Calculated properties

Calculations on sodium manganese dioxide (NaMnO2) in #2 (uniaxial [001] strain of +1%, laterally clamped) with PBE+U yield a magnetic moment per atom of 0.00 μB/atom.
Calculations on chromium vanadium nitride (Cr3V2N5) in #166 (at 15 GPa) with MS2 (remark: doubtful) yield a magnetic moment per atom of 0.50 μB/atom.
With PBEsol, we obtain for barium manganese vanadium oxide (Ba2MnVO6) in #25 a magnetic moment per atom of 0.35 μB/atom.
With PBE+U, we obtain for chromium tungsten oxide (Cr6WO12) in #148 a magnetic moment per atom of 0.95 μB/atom.
In experiments on TiCo2Al (L2_1 Heusler, Fm-3m), the saturation moment per atom is 0.185 μB. With PBE, we obtain for TiCo2Al intermetallic in #123 a magnetic moment per atom of 0.20 μB/atom.
As measured, GaCrCo2 (Fm-3m) has a saturation moment per atom of 0.752 μB (at 4.2 or 5 K). Calculations on GaCrCo2 Heusler alloy with PBEsol yield a magnetic moment per atom of 0.75 μB/atom.
Calculations on beta-titanium tribromide (+2.4% biaxial strain parallel to (0001)) with PBE+D3(BJ) yield a magnetic moment per atom of 0.06 μB/atom.
Calculations on gadolinium yttrium platinum antimonide (GdYPt2Sb2) in #160 with LAK yield a magnetic moment per atom of 1.17 μB/atom.